Simulation summary

- tetragonal Ru3CrNb4 (P4/mmm, #123): DFT-r2SCAN enthalpy of formation -0.19 eV atom⁻¹